Relaxed structures from a DFT study of an O vacancy near the interface of amorphous Y2O3 on amorphous SiO2

They can include metastable forms and reference structures, such as a clean host or a free molecule. Learned potentials proposed many of the starting structures, and made any amorphous part.

A periodic cell (O129Si35Y40, charge -2), relaxed in r2SCAN:
204
Lattice="11 0 0 0 11 0 0 0 24.2653" pbc="T T T"
Si 1.239 5.838 0.19
Y 9.043 6.589 0.437
O 10.412 2.227 0.523
O 10.788 5.197 0.524
Y 7.299 9.545 0.479
Si 4.292 0.837 0.568
O 6.937 7.439 0.587
O 1.273 7.382 0.725
O 8.729 0.195 0.927
O 5.696 0.234 1.031
O 2.417 5.109 1.026
O 5.467 4.479 1.211
Y 5.113 6.599 1.188
O 9.151 8.493 1.421
O 3.274 1.553 1.639
O 7.931 2.987 1.642
O 3.836 8.334 1.683
O 0.845 0.015 1.861
Y 3.721 3.688 2.205
Y 10.036 3.841 2.297
O 8.598 5.716 2.318
Y 7.199 1.019 2.641
O 6.86 9.55 2.579
Y 10.186 9.928 2.731
Y 2.11 7.085 2.857
O 5.55 2.578 3.069
Y 6.914 4.331 3.224
Y 7.655 7.62 3.196
O 5.883 6.358 3.282
Y 1.871 1.076 3.46
O 0.486 2.831 3.55
O 3.312 5.253 3.663
Y 4.884 9.429 3.704
O 0.508 5.771 3.814
O 0.785 8.638 3.76
O 8.969 0.461 3.852
O 8.709 3.601 4.34
O 9.102 8.705 4.379
O 6.201 0.305 4.496
O 3.411 7.947 4.48
O 3.438 10.832 4.481
O 2.982 2.601 4.749
Y 1.663 4.355 5.039
Y 10.498 7.231 5.016
Y 5.052 2.037 5.13
O 0.802 0.384 5.234
Y 4.61 6.201 5.219
O 6.285 8.312 5.212
Y 9.945 1.928 5.267
O 5.98 4.211 5.381
Y 7.784 10.172 5.415
Y 2.03 9.412 5.48
O 0.558 3.037 6.524
Y 7.876 4.557 6.538
O 2.965 5.473 6.534
O 0.716 7.929 6.626
Y 2.126 1.496 6.781
O 8.793 2.696 7.084
O 4.311 1.543 7.159
O 4.12 8.254 7.352
O 6.527 10.398 7.433
Y 6.347 8.055 7.457
O 2.135 10.451 7.559
O 6.543 5.879 7.904
Y 2.324 7.053 7.975
Y 7.885 1.065 8.245
Y 10.966 10.109 8.307
Y 4.357 10.339 8.403
Y 10.658 3.317 8.505
O 8.915 8.88 8.51
Y 9.97 6.856 8.552
O 9.032 4.831 8.685
O 0.801 5.376 8.684
Y 4.317 2.942 8.81
O 2.144 2.26 8.956
O 9.976 1.182 9.062
O 0.597 8.207 9.175
O 6.516 2.965 9.401
O 5.819 8.74 9.55
Y 7.184 5.035 9.832
O 4.588 1.113 9.887
O 2.748 6.992 10.295
O 7.75 0.288 10.439
Y 7.768 9.126 10.366
O 3.232 9.756 10.376
O 0.702 10.679 10.405
O 8.515 6.941 10.478
Y 1.609 5.163 10.619
O 3.633 4.152 10.66
Y 2.541 0.858 10.816
O 0.09 3.422 10.926
O 5.496 6.012 11.111
Y 1.314 8.662 11.098
Y 9.905 0.775 11.159
Y 4.532 8.076 11.168
Y 6.185 1.667 11.367
O 10.944 6.499 11.45
O 9.738 9.47 11.669
Si 4.671 4.776 11.773
Si 9.37 6.416 11.756
O 8.697 4.929 11.943
O 8.301 2.303 12.116
O 5.699 3.645 12.214
O 0.877 1.509 12.443
O 4.176 0.957 12.546
Si 0.46 3.045 12.466
O 6.413 9.078 12.452
Si 8.709 3.61 12.929
O 1.631 4.112 12.916
O 3.027 8.435 12.855
O 3.715 5.478 12.976
O 9.004 7.34 13.068
Si 9.552 8.876 13.149
O 10.226 3.381 13.461
Si 2.369 5.241 13.832
O 0.045 8.79 13.804
Si 6.892 9.752 13.837
O 8.536 9.874 13.918
O 6.252 0.28 13.954
Si 4.599 0.517 14.011
O 1.321 6.481 14.001
O 7.837 3.998 14.217
Si 3.445 8.656 14.378
O 4.073 10.11 14.59
Si 0.853 7.807 14.822
O 4.457 7.503 14.949
O 4.082 1.574 15.139
O 6.816 6.278 15.176
O 6.589 8.905 15.197
O 2.636 4.78 15.352
O 2.143 8.588 15.352
Si 7.321 4.788 15.498
Si 5.91 7.519 15.663
O 0.038 4.263 15.975
O 6.066 3.968 16.088
O 10.945 7.507 16.119
Si 1.599 4.157 16.421
Si 3.308 1.767 16.539
O 1.926 2.587 16.456
O 8.534 4.82 16.596
O 9.353 2.306 16.82
Si 9.791 3.859 16.931
O 2.838 0.407 17.27
O 6.837 1.687 17.272
O 5.792 7.434 17.301
Si 5.869 3.011 17.358
O 4.315 2.635 17.461
Si 10.56 7.88 17.639
O 9.062 8.475 17.627
O 1.706 4.933 17.85
Si 8.358 1.553 17.857
O 4.157 9.315 17.915
O 8.914 0.062 18.084
O 6.767 9.706 18.084
Si 5.56 8.661 18.338
O 0.519 8.936 18.408
O 10.328 4.035 18.464
O 10.628 6.544 18.509
Si 8.315 9.622 18.478
Si 3.439 10.62 18.531
O 6.304 3.827 18.688
Si 0.412 5.175 18.828
O 4.515 0.605 19.225
O 8.353 2.29 19.302
O 2.395 10.13 19.661
Si 7.152 3.185 19.914
O 5.566 8.414 19.939
Si 1.105 9.189 19.908
O 8.458 9.253 20.058
O 0.87 5.209 20.36
Si 4.987 1.101 20.688
O 6.157 2.212 20.721
O 1.387 7.788 20.687
O 7.74 4.364 20.814
O 0.053 10.033 20.807
O 3.284 6.006 21.028
Si 1.708 6.282 21.248
O 8.375 6.875 21.316
O 3.728 1.786 21.417
Si 5.424 9.168 21.401
O 5.602 10.786 21.363
Si 8.276 8.482 21.454
O 5.875 6.072 21.596
Si 7.419 5.625 21.774
Si 4.39 5.761 22.193
O 4.125 8.771 22.152
O 6.87 8.845 22.195
Si 10.693 10.009 22.398
O 4.444 4.142 22.473
O 9.415 8.95 22.536
Si 3.659 2.736 22.742
O 1.322 6.068 22.793
O 10.227 0.458 22.969
O 8.058 1.883 23.258
O 7.765 5.194 23.279
O 0.991 9.715 23.253
O 2.218 2.711 23.355
O 4.053 6.575 23.516
O 4.767 2.088 23.815
Y 2.862 8.668 23.94
O 3.319 10.845 24.043
Si 9.267 1.31 24.111
Y 6.771 3.349 24.111
Y 1.241 0.923 24.255

A periodic cell (O129Si35Y40, charge +1, net moment 1 μB), relaxed in r2SCAN:
204
Lattice="11 0 0 0 11 0 0 0 24.2653" pbc="T T T"
Si 1.233 5.866 0.148
Y 7.3 9.627 0.434
O 10.775 5.235 0.501
Y 9.072 6.687 0.461
Si 4.279 0.872 0.592
O 10.418 2.263 0.551
O 1.242 7.407 0.693
O 6.962 7.519 0.669
O 8.727 0.245 1.002
O 5.702 0.27 0.988
O 2.388 5.162 1.054
Y 5.125 6.66 1.165
O 5.524 4.555 1.252
O 9.139 8.579 1.471
O 3.304 1.528 1.748
O 7.968 3.085 1.741
O 3.796 8.34 1.72
O 0.809 0.013 1.883
Y 3.754 3.705 2.1
Y 10.104 3.951 2.246
O 8.674 5.847 2.425
Y 7.111 1.063 2.611
O 6.796 9.644 2.572
Y 2.09 7.017 2.798
Y 10.132 9.985 2.778
O 5.556 2.658 3.124
Y 7.593 7.754 3.157
Y 6.942 4.419 3.262
O 5.871 6.418 3.323
Y 1.85 1.034 3.454
O 0.436 2.796 3.558
O 3.3 5.163 3.68
O 0.493 5.647 3.734
O 0.668 8.514 3.738
Y 4.776 9.423 3.688
O 8.857 0.514 3.896
O 6.021 0.318 4.453
O 3.327 7.883 4.492
O 9.006 8.749 4.501
O 3.247 10.717 4.53
O 8.752 3.862 4.563
Y 10.381 7.104 4.841
O 2.913 2.509 4.872
Y 9.947 2.015 5.097
Y 1.668 4.318 5.055
Y 5.035 2.109 5.18
Y 4.559 6.175 5.204
O 6.271 8.442 5.215
O 0.584 0.298 5.257
O 5.922 4.238 5.431
Y 1.883 9.276 5.449
Y 7.617 10.338 5.423
O 8.169 1.821 6.475
O 0.464 2.965 6.55
Y 7.751 4.184 6.638
O 2.965 5.399 6.577
O 0.573 7.638 6.584
Y 2.074 1.373 6.723
O 4.247 1.415 7.184
Y 6.347 8.075 7.44
O 4.123 8.195 7.39
O 2.046 10.31 7.517
O 6.532 10.436 7.451
O 6.862 6.01 7.874
Y 2.31 6.996 7.986
Y 7.54 1.151 8.41
Y 9.982 6.778 8.393
O 8.924 8.904 8.367
Y 10.973 10.072 8.385
Y 4.291 10.294 8.393
O 9.126 4.548 8.514
O 6.551 3.173 8.638
Y 10.937 3.256 8.651
Y 4.292 2.901 8.783
O 0.826 5.357 8.772
O 2.107 2.136 8.932
O 9.835 1.174 8.95
O 0.535 8.172 9.186
O 5.83 8.782 9.53
Y 7.244 4.985 9.768
O 4.758 1.164 9.94
O 8.601 6.878 10.319
O 2.728 7.052 10.315
Y 7.796 9.078 10.321
O 3.229 9.817 10.364
O 0.691 10.704 10.372
O 7.699 0.254 10.509
O 3.566 4.191 10.538
Y 1.601 5.257 10.752
Y 2.548 0.865 10.862
O 0.156 3.412 10.95
O 5.494 6.033 10.971
Y 9.868 0.783 11.128
Y 1.289 8.667 11.133
Y 4.543 8.106 11.164
O 10.947 6.55 11.526
Si 4.678 4.772 11.595
O 9.755 9.484 11.63
Y 6.149 1.438 11.673
O 5.782 3.606 11.735
Si 9.362 6.419 11.692
O 8.712 4.918 11.845
O 8.281 2.308 12.058
O 0.836 1.47 12.445
O 6.387 9.122 12.392
Si 0.47 3.02 12.508
O 4.097 0.97 12.641
O 3.042 8.472 12.833
Si 8.687 3.623 12.878
O 3.784 5.363 12.904
O 8.863 7.374 12.926
O 1.662 4.06 12.951
Si 9.522 8.861 13.103
O 10.193 3.391 13.433
Si 2.458 5.186 13.844
O 0.003 8.664 13.75
Si 6.87 9.734 13.811
O 6.209 0.281 13.906
O 8.513 9.877 13.858
O 1.423 6.446 13.984
Si 4.54 0.503 14.108
O 7.731 4.032 14.093
Si 3.426 8.639 14.382
O 4.065 10.082 14.647
Si 0.848 7.742 14.813
O 4.436 7.475 14.927
O 4.099 1.576 15.223
O 6.795 6.271 15.17
O 6.56 8.888 15.151
O 2.104 8.593 15.314
O 2.731 4.737 15.355
Si 7.325 4.781 15.459
Si 5.887 7.506 15.667
O 0.106 4.237 15.92
O 6.107 3.937 16.086
O 10.955 7.457 16.116
Si 1.65 4.179 16.433
O 8.604 4.804 16.46
Si 3.341 1.788 16.644
O 1.971 2.616 16.551
O 9.383 2.3 16.82
Si 9.846 3.848 16.874
O 2.851 0.421 17.333
O 6.879 1.697 17.321
O 5.778 7.456 17.297
Si 5.926 3.028 17.398
O 4.373 2.65 17.534
Si 10.566 7.888 17.634
O 9.079 8.507 17.593
O 1.715 5.031 17.813
Si 8.407 1.572 17.898
O 4.16 9.328 17.95
O 8.944 0.076 18.126
O 6.786 9.709 18.079
O 10.36 4.06 18.406
Si 5.571 8.68 18.354
O 0.533 8.94 18.403
O 10.602 6.57 18.533
Si 8.334 9.633 18.479
Si 3.441 10.62 18.591
O 6.391 3.879 18.697
Si 0.418 5.212 18.805
O 4.51 0.602 19.297
O 8.406 2.321 19.339
O 2.39 10.127 19.709
Si 7.196 3.209 19.941
Si 1.089 9.197 19.914
O 5.588 8.45 19.962
O 8.475 9.239 20.057
O 0.899 5.212 20.332
Si 5.01 1.123 20.736
O 6.165 2.248 20.721
O 1.365 7.803 20.712
O 0.031 10.046 20.812
O 7.753 4.357 20.906
O 3.302 6.051 21.029
Si 1.716 6.291 21.224
O 8.404 6.884 21.341
Si 5.457 9.204 21.422
O 5.652 10.821 21.42
O 3.764 1.793 21.512
Si 8.296 8.489 21.459
O 5.893 6.103 21.641
Si 7.439 5.653 21.813
Si 4.394 5.802 22.2
O 4.168 8.813 22.2
O 6.897 8.856 22.222
Si 10.683 10.031 22.4
O 4.435 4.187 22.511
O 9.417 8.964 22.57
Si 3.657 2.784 22.794
O 1.336 6.045 22.772
O 10.203 0.471 23.009
O 8.031 1.897 23.345
O 7.779 5.274 23.344
O 0.993 9.763 23.253
O 2.226 2.745 23.442
O 4.041 6.606 23.534
O 4.739 2.198 23.94
Y 2.849 8.708 23.919
Y 6.805 3.424 24.13
O 3.297 10.896 24.071
Y 1.218 0.933 24.243
Si 9.271 1.334 24.157

A periodic cell (O129Si35Y40, charge +2), relaxed in r2SCAN:
204
Lattice="11 0 0 0 11 0 0 0 24.2653" pbc="T T T"
Si 1.263 5.869 0.108
O 10.79 5.259 0.45
Y 7.311 9.668 0.415
O 10.456 2.264 0.548
Y 9.115 6.749 0.5
Si 4.308 0.906 0.598
O 1.263 7.406 0.666
O 6.992 7.55 0.715
O 5.76 0.334 0.921
O 8.738 0.277 1.036
O 2.4 5.153 1.036
Y 5.146 6.68 1.157
O 5.586 4.59 1.281
O 9.134 8.646 1.488
O 3.804 8.341 1.745
O 3.37 1.518 1.809
O 8.045 3.159 1.82
O 0.812 10.994 1.875
Y 3.807 3.715 2.082
Y 10.203 3.96 2.17
Y 7.088 1.083 2.614
O 8.788 5.958 2.551
O 6.739 9.707 2.567
Y 2.108 6.983 2.757
Y 10.118 10.026 2.812
Y 7.535 7.834 3.142
O 5.617 2.714 3.157
Y 7.001 4.477 3.325
O 5.885 6.424 3.342
Y 1.833 1.041 3.432
O 0.392 2.764 3.564
O 0.548 5.543 3.601
O 3.325 5.15 3.678
O 0.574 8.397 3.678
Y 4.708 9.44 3.727
O 8.811 0.554 3.919
O 5.949 0.334 4.457
O 3.25 7.873 4.513
O 8.959 8.714 4.544
Y 10.265 6.915 4.59
O 3.119 10.665 4.576
O 8.836 4.134 4.812
O 2.905 2.491 4.864
Y 9.932 2.051 5.114
Y 1.684 4.307 5.059
O 0.493 0.267 5.193
Y 5.031 2.154 5.194
Y 4.542 6.2 5.208
O 6.218 8.459 5.218
Y 1.722 9.22 5.392
Y 7.575 10.368 5.421
O 5.912 4.269 5.47
O 8.102 1.803 6.463
O 0.49 2.912 6.549
O 0.313 7.263 6.505
O 2.977 5.364 6.578
Y 2.069 1.29 6.677
Y 7.699 4.12 6.725
O 4.231 1.371 7.166
O 4.136 8.113 7.424
Y 6.354 8.102 7.452
O 1.953 10.205 7.455
O 6.516 10.426 7.454
O 7.186 6.114 7.818
Y 2.268 6.946 7.972
Y 7.507 1.129 8.434
Y 9.974 6.779 8.4
O 8.912 8.909 8.383
Y 10.917 10.105 8.427
Y 4.259 10.25 8.393
O 9.173 4.513 8.506
O 6.537 3.21 8.632
Y 10.979 3.224 8.664
Y 4.266 2.857 8.776
O 0.849 5.32 8.803
O 2.11 2.045 8.916
O 9.807 1.169 8.965
O 0.529 8.161 9.129
O 5.82 8.787 9.535
Y 7.299 4.989 9.803
O 4.787 1.139 9.927
O 8.605 6.877 10.345
O 2.718 7.04 10.29
O 3.214 9.802 10.346
Y 7.78 9.067 10.356
O 0.679 10.691 10.388
O 7.694 0.245 10.524
O 3.564 4.152 10.522
Y 1.614 5.241 10.781
Y 2.547 0.842 10.886
O 5.49 6.013 10.893
O 0.184 3.385 10.959
Y 1.28 8.642 11.118
Y 9.857 0.776 11.161
Y 4.532 8.085 11.159
O 10.958 6.556 11.509
Si 4.683 4.76 11.558
O 9.753 9.463 11.626
Y 6.151 1.439 11.689
O 5.806 3.616 11.713
Si 9.378 6.417 11.71
O 8.734 4.907 11.838
O 8.284 2.309 12.061
O 6.395 9.094 12.393
O 0.841 1.447 12.462
Si 0.487 3.001 12.524
O 4.101 0.976 12.644
O 3.042 8.471 12.818
Si 8.697 3.618 12.889
O 3.78 5.377 12.851
O 1.681 4.042 12.959
O 8.886 7.358 12.953
Si 9.537 8.853 13.111
O 10.204 3.38 13.435
O 0.026 8.664 13.735
Si 2.477 5.186 13.833
Si 6.878 9.724 13.809
O 8.521 9.875 13.847
O 6.217 0.272 13.886
O 1.431 6.439 13.968
Si 4.551 0.502 14.111
O 7.74 4.045 14.091
Si 3.439 8.633 14.37
O 4.071 10.079 14.633
Si 0.862 7.738 14.807
O 4.458 7.473 14.901
O 4.138 1.576 15.231
O 6.817 6.279 15.18
O 6.571 8.893 15.156
O 2.769 4.744 15.338
O 2.123 8.577 15.307
Si 7.352 4.79 15.47
Si 5.898 7.508 15.67
O 0.141 4.231 15.907
O 6.143 3.946 16.108
O 10.959 7.468 16.104
Si 1.686 4.185 16.421
O 8.646 4.81 16.449
O 2.013 2.626 16.545
Si 3.38 1.797 16.654
O 9.41 2.304 16.835
Si 9.883 3.849 16.87
O 2.886 0.431 17.339
O 5.777 7.464 17.298
O 6.908 1.709 17.35
Si 5.96 3.043 17.424
O 4.407 2.661 17.547
Si 10.581 7.899 17.627
O 9.092 8.513 17.598
O 1.751 5.053 17.789
Si 8.438 1.582 17.921
O 4.172 9.333 17.985
O 8.963 0.082 18.149
O 6.801 9.71 18.092
O 10.403 4.07 18.398
Si 5.585 8.682 18.367
O 0.546 8.959 18.392
O 10.635 6.582 18.525
Si 8.35 9.638 18.488
Si 3.457 10.636 18.609
O 6.425 3.895 18.724
Si 0.458 5.226 18.786
O 4.519 0.617 19.324
O 8.44 2.335 19.363
O 2.39 10.156 19.717
Si 1.093 9.219 19.903
Si 7.224 3.216 19.967
O 5.618 8.444 19.978
O 8.495 9.238 20.067
O 0.956 5.225 20.308
O 6.185 2.258 20.74
O 1.372 7.828 20.708
Si 5.04 1.127 20.758
O 0.03 10.059 20.807
O 7.772 4.343 20.967
O 3.347 6.121 21.012
Si 1.753 6.317 21.195
O 8.433 6.878 21.342
Si 5.497 9.21 21.43
O 5.704 10.826 21.423
Si 8.325 8.481 21.463
O 3.801 1.777 21.566
O 5.926 6.108 21.684
Si 7.473 5.66 21.845
Si 4.41 5.829 22.198
O 4.214 8.838 22.228
O 6.934 8.854 22.241
Si 10.699 10.026 22.393
O 4.402 4.215 22.496
O 9.45 8.944 22.582
O 1.382 6.042 22.743
Si 3.656 2.807 22.808
O 10.203 0.454 23.029
O 1.024 9.776 23.233
O 8.055 1.923 23.385
O 7.82 5.315 23.389
O 2.222 2.74 23.454
O 4.055 6.623 23.543
Y 2.873 8.727 23.913
O 4.727 2.282 23.998
O 3.322 10.922 24.092
Y 1.234 0.917 24.217
Si 9.297 1.336 24.172
Y 6.853 3.462 24.162

A periodic cell (O129Si35Y40), relaxed in r2SCAN:
204
Lattice="11 0 0 0 11 0 0 0 24.2653" pbc="T T T"
Y 1.206 0.948 -0.002
Si 1.223 5.891 0.161
Y 9.056 6.684 0.423
O 10.396 2.277 0.538
O 10.772 5.251 0.504
Y 7.295 9.624 0.477
Si 4.262 0.869 0.608
O 6.945 7.526 0.636
O 1.239 7.431 0.707
O 8.719 0.256 1.008
O 2.391 5.186 1.042
O 5.658 0.242 1.064
O 5.495 4.554 1.212
Y 5.112 6.668 1.151
O 9.141 8.566 1.46
O 3.266 1.557 1.723
O 7.928 3.061 1.673
O 3.805 8.367 1.692
O 0.793 0.048 1.895
Y 3.731 3.724 2.108
Y 10.059 3.945 2.27
O 8.616 5.81 2.327
Y 7.131 1.084 2.634
O 6.854 9.637 2.621
Y 2.072 7.051 2.818
Y 10.134 9.975 2.781
O 5.537 2.666 3.095
Y 6.918 4.426 3.198
Y 7.626 7.702 3.179
O 5.85 6.439 3.278
Y 1.855 1.056 3.47
O 0.457 2.824 3.561
Y 4.79 9.439 3.64
O 3.293 5.19 3.672
O 0.482 5.719 3.781
O 0.708 8.585 3.75
O 8.869 0.509 3.937
O 8.772 3.769 4.354
O 6.043 0.356 4.47
O 3.356 7.913 4.466
O 9.04 8.765 4.47
O 3.29 10.745 4.484
O 2.938 2.538 4.87
Y 10.412 7.175 4.956
Y 9.956 2.025 5.112
Y 1.659 4.343 5.052
Y 5.073 2.172 5.176
Y 4.575 6.206 5.196
O 6.257 8.431 5.207
O 0.636 0.33 5.295
O 5.989 4.288 5.378
Y 7.593 10.256 5.389
Y 1.945 9.321 5.452
O 0.483 2.984 6.547
Y 7.901 4.404 6.499
O 2.967 5.427 6.547
O 8.238 2.107 6.582
O 0.648 7.789 6.631
Y 2.124 1.417 6.743
O 4.324 1.48 7.178
Y 6.409 7.975 7.438
O 4.184 8.159 7.361
O 2.153 10.353 7.532
O 6.64 10.414 7.458
O 6.667 5.835 7.915
Y 2.362 7.001 7.992
Y 7.645 1.167 8.416
Y 10.031 6.765 8.445
O 9.01 8.881 8.424
Y 0.049 10.018 8.365
Y 4.355 10.26 8.4
O 9.095 4.55 8.528
Y 10.925 3.255 8.636
Y 4.303 2.883 8.833
O 0.859 5.335 8.765
O 9.898 1.148 8.94
O 2.119 2.191 8.93
O 0.624 8.143 9.198
O 6.534 2.911 9.351
O 5.874 8.698 9.514
Y 7.268 4.956 9.806
O 4.631 1.069 9.915
O 2.794 6.983 10.305
Y 7.831 9.076 10.316
O 8.619 6.861 10.355
O 3.259 9.724 10.353
O 0.721 10.659 10.368
O 7.745 0.24 10.497
O 3.641 4.114 10.646
Y 1.665 5.195 10.737
Y 2.574 0.805 10.853
O 0.175 3.389 10.953
Y 9.901 0.756 11.121
O 5.546 5.944 11.075
Y 1.346 8.625 11.137
Y 4.593 8.035 11.17
Y 6.162 1.569 11.52
O 10.995 6.506 11.5
O 9.775 9.462 11.62
Si 9.41 6.396 11.71
Si 4.692 4.734 11.754
O 8.755 4.901 11.887
O 8.311 2.301 12.075
O 5.69 3.579 12.199
O 0.872 1.443 12.439
O 6.433 9.056 12.395
Si 0.498 2.991 12.507
O 4.13 0.928 12.576
O 3.068 8.433 12.833
Si 8.729 3.599 12.909
O 3.714 5.457 12.931
O 1.668 4.049 12.973
O 8.953 7.349 12.963
Si 9.56 8.861 13.1
O 10.236 3.342 13.454
O 0.051 8.724 13.744
Si 6.902 9.73 13.789
O 6.245 0.267 13.865
Si 2.408 5.211 13.863
O 8.545 9.87 13.853
Si 4.587 0.493 14.04
O 1.353 6.45 14.002
O 7.837 4.03 14.162
Si 3.459 8.633 14.374
O 4.092 10.083 14.612
Si 0.854 7.779 14.814
O 4.472 7.482 14.934
O 4.119 1.563 15.159
O 6.835 6.287 15.174
O 6.594 8.905 15.152
O 2.141 8.578 15.319
O 2.696 4.782 15.38
Si 7.348 4.795 15.479
Si 5.923 7.523 15.662
O 0.084 4.261 15.966
O 6.105 3.961 16.07
O 10.934 7.528 16.105
Si 1.638 4.159 16.44
O 1.961 2.591 16.458
O 8.58 4.827 16.545
Si 3.341 1.773 16.563
O 9.373 2.314 16.826
Si 9.825 3.863 16.917
O 2.861 0.414 17.281
O 6.862 1.698 17.284
O 5.799 7.469 17.295
Si 5.905 3.029 17.36
O 4.35 2.652 17.468
Si 10.557 7.899 17.636
O 9.055 8.484 17.636
Si 8.383 1.568 17.875
O 1.73 4.942 17.861
O 4.156 9.33 17.958
O 8.935 0.075 18.094
O 6.773 9.731 18.09
Si 5.569 8.685 18.353
O 0.506 8.961 18.411
O 10.342 4.051 18.453
O 10.648 6.558 18.494
Si 8.321 9.643 18.486
Si 3.434 10.639 18.563
O 6.348 3.861 18.678
Si 0.424 5.19 18.824
O 4.489 0.638 19.268
O 8.364 2.301 19.324
O 2.372 10.163 19.679
Si 7.166 3.21 19.92
Si 1.085 9.219 19.912
O 5.59 8.439 19.957
O 8.462 9.286 20.072
O 0.871 5.23 20.359
Si 4.991 1.133 20.718
O 6.139 2.267 20.727
O 1.379 7.821 20.695
O 0.032 10.058 20.823
O 7.748 4.374 20.851
O 3.285 6.032 21.022
Si 1.708 6.31 21.231
O 8.378 6.904 21.306
Si 5.443 9.208 21.41
O 5.643 10.824 21.375
O 3.743 1.789 21.501
Si 8.277 8.508 21.46
O 5.876 6.091 21.605
Si 7.426 5.659 21.774
Si 4.386 5.79 22.188
O 4.14 8.833 22.171
O 6.878 8.867 22.222
Si 10.674 10.037 22.41
O 4.436 4.176 22.511
O 9.41 8.962 22.565
Si 3.656 2.77 22.794
O 1.326 6.096 22.781
O 10.191 0.474 23.014
O 8.011 1.877 23.319
O 7.772 5.27 23.298
O 0.98 9.767 23.265
O 2.225 2.749 23.439
O 4.04 6.615 23.507
O 4.748 2.16 23.918
Y 2.842 8.714 23.914
Y 6.786 3.421 24.096
O 3.285 10.896 24.075
Si 9.25 1.343 24.154
